Calculated properties

crystal & symmetry & system & theory & result \\
\hline
Cu$_2$SiSe$_3$ & Cc & magnesium replacing copper, Wyckoff 4a (0, 0.09, 0), at the chemical potential limit that most favors the defect & r2SCAN with HSE06 band edges & formation energy with Fermi level in mid gap 0.95 eV \\
(110)-oriented Ba$_2$IrPtZn$_6$ surface & Fm$\bar{3}$m & outermost layer a half-occupied layer of Zn, subsurface Ba$_2$IrPtZn$_2$ & r²SCAN & surface energy 0.99 J/m2 \\
ordered Ga$_{0.5}$Al$_{0.5}$F$_3$ & R$\bar{3}$ & promethium replacing gallium & r2SCAN with HSE06 band edges & emission width at 300 K (electron capture at charge +1) 1.01 eV \\
Ti$_{0.103}$Zr$_{0.897}$S$_2$ & P$\bar{3}$m1 & configurationally random alloy & HSE & gaps to the conduction edge at other points (near k = (0, 0.35, 0.33)) 1.73 eV \\
(101)-oriented SrAuZn$_3$ surface & I4mm & outermost layer Sr, subsurface Zn and Au and, on the other side, outermost layer Zn, subsurface Zn and Au & r²SCAN & mean surface energy 0.91 J/m²; mean tensile surface stress averaged over directions 0.0 N/m \\
(001)-oriented CsCrP$_2$O$_7$ surface & P2$_1$/c & outermost layer O, subsurface O and Cs & r2SCAN+U & filled surface states above valence top 0.49 eV; empty surface states below conduction bottom 0.78 eV; tensile surface stress averaged over directions 1.0 N/m \\
BaSm$_2$PtO$_5$ & P4/mbm & zirconium replacing samarium, growth conditions most conducive to defect formation & r2SCAN with HSE06 band edges & formation energy with Fermi level in mid gap 2.23 eV \\
Ti8GeSi7 & P-1 & (1-11) surface, ending in 4 Si over 4 Ti & r²SCAN & tensile surface stress averaged over directions 2.0 N/m \\